Simulation summary

According to r²SCAN, a free-standing 0.46 nm diameter [110] nanowire of CoSi2 (space group Fm-3m) (5 atoms per repeat, as Co2Si3) (remark: not checked against measurements; magnetic here, unlike the bulk, perhaps spuriously) has an E − E_bulk per atom (0 K, μ of excess atoms set to that of metallic Co) of 1.499 eV per atom and a surface energy per nominal area at 0 K (excess atoms referenced to Co metal) of 2.21 J/m2. According to r²SCAN, a free-standing 0.57 nm diameter [111] nanowire of IrAl (space group Pm-3m) (10 atoms per repeat, as Al5Ir5) (remark: not checked against measurements) has an energy per atom relative to the bulk crystal at 0 K of 1.629 eV per atom and an excess energy normalized by the nominal surface area at 0 K of 2.79 J/m2. At the r²SCAN level, a freestanding 4.95 nm (111) film of cubic copper (space group Fm-3m) (thickness of 24 atomic planes) (remark: not checked against measurements) shows an energy per atom relative to the bulk crystal at 0 K of 0.044 eV per atom and an excess energy normalized by the nominal surface area at 0 K of 1.54 J/m2. According to r²SCAN, a free-standing [010] nanowire (d = 0.47 nm) of orthorhombic rhodium monosilicide (space group Pnma) (modeled as a periodic Rh2Si2 cell of 4 atoms) (remark: not checked against measurements) has an energy per atom relative to the bulk crystal at 0 K of 1.514 eV per atom and an excess energy normalized by the nominal surface area at 0 K of 2.11 J/m2.